First-principles data

Crystal  System  Method  Remark  Forward activation barrier from the adsorbed reactant [eV]
reaction AlH3(N(CH3)3)* → AlH3* + N(CH3)3* on Ru(0001) precovered with 1.3 hfac per nm²  1.59 nm² cell, hfac: hexafluoroacetylacetonate  rev-vdW-DF2  this method missed its lab check on clean surfaces' barriers; it may split as it lands  1.89